DFT results

Task: estimate the r2SCAN+rVV10 result for the reaction O-H* + Mo(NtBu)2(NMe2)2 → O-Mo(NtBu)2(NMe2)* + HNMe2 (Mo(NtBu)2(NMe2)2 = bis(tert-butylimido)bis(dimethylamido)molybdenum) on amorphous Al2O3 with 7.2 OH per nm² (2.22 nm² cell) (remark: one patch of a glass that a learned potential made; the path is probably at a poor site; the slab has a lower form).
Answer: bond distance of the new Mo-O bond in the final state 2.03 Å

Task: estimate the harmonic transition-state theory on optB88-vdW//rev-vdW-DF2 result for the surface reaction SiHI₂_ads → SiHI_ads + I_ads on tetragonal MoSi₂(110) terminated by both Mo and Si atoms (remark: the same calculation in rev-vdW-DF2 missed its lab check on barriers).
Answer: decadic logarithm of the forward rate coefficient in s⁻¹ at 200 °C 10.9, decadic logarithm of the forward rate coefficient in s⁻¹ at 300 °C 11.2, decadic logarithm of the forward rate coefficient in s⁻¹ at 400 °C 11.5 and base-10 logarithm of the per-site reverse rate constant in s⁻¹ at 300 °C and unit coverages 11.8

Q: What does r2SCAN + T-matrix and Boltzmann transport give for interstitial Mg in wurtzite GaN (space group P63mc) (charge +2, no free-carrier scattering, averaged over directions) (remark: this method missed its lab check on dopants that give free carriers; the defect's scattering is probably a little low)?
A: The 300 K lattice thermal conductivity at a defect density of 1E17 cm-3 is 240 W/mK, the phonon thermal conductivity at 300 K and a defect density of 1 × 10¹⁸ cm⁻³ is 235 W/mK, the lattice thermal conductivity at 300 K for a defect concentration of 1 × 10¹⁹ cm⁻³ is 202 W/mK, the lattice thermal conductivity at 300 K for a defect concentration of 1 × 10²⁰ cm⁻³ is 122 W/mK and the lattice thermal conductivity at 300 K for a defect concentration of 1 × 10²¹ cm⁻³ is 55.8 W/mK.

Task: estimate the collision theory for hard spheres 5 Å across result for the gas-phase ligand exchange MoO2Cl2 + AlI3 → MoO2ClI + AlClI2 (remark: not checked against measurements; no saddle was found, and the real rate may be far lower).
Answer: log10 rate constant (upper bound, cm3 molecule-1 s-1, 100 °C, high-P limit) -9.7, log10 rate constant (upper bound, cm3 molecule-1 s-1, 200 °C, high-P limit) -9.7, log10 rate constant (upper bound, cm3 molecule-1 s-1, 300 °C, high-P limit) -9.6 and log10 rate constant (upper bound, cm3 molecule-1 s-1, 400 °C, high-P limit) -9.6

Task: estimate the r2SCAN-D4//ωB97X-D3(BJ) result for Cl⁻ formation from gaseous GeCl₂(PH₃) by electron-induced ion-pair dissociation, leaving GeCl(PH₃)⁺ (remark: not checked against measurements).
Answer: 0 K thermochemical threshold energy 7.04 eV

Task: estimate the r2SCAN-D4//ωB97X-D3(BJ) result for the gas-phase dissociative electron attachment e⁻ + Ti(OEt)2 → Ti(OEt)⁻ + OEt (remark: not checked against measurements; a structure keeps a stray imaginary mode).
Answer: 0 K thermochemical threshold energy 4.24 eV

Q: What does rev-vdW-DF2 give for the surface step SiH₃OC(CH₃)(CHC(CH₃)(O))* → SiH₂OC(CH₃)(CHC(CH₃)(O))* + H* on the Ni/Si-terminated NiSi(111) surface (remark: the barrier may be too low, as DFT didn't follow the whole path)?
A: The dTS(Si-H), breaking bond is 2.24 Å, the magnitude of the imaginary frequency at the transition state in the rigid-slab approximation is 373 1/cm, the Bader charge on the adsorbate in the transition state (net) is -1.69 e and the zero-point energy correction to the forward activation energy is -0.09 eV.

Task: estimate the harmonic transition-state theory on rev-vdW-DF2 result for the elementary step *Al(acac)Cl → *AlCl + *acac over Al/Co-terminated CoAl(110) (acac: acetylacetonate) (remark: this method missed its lab check on barriers; the program warned about an electronic state; DFT didn't follow the whole path).
Answer: decadic logarithm of the forward rate coefficient in s⁻¹ at 200 °C 5.3, decadic logarithm of the forward rate coefficient in s⁻¹ at 300 °C 6.7 and decadic logarithm of the forward rate coefficient in s⁻¹ at 400 °C 7.8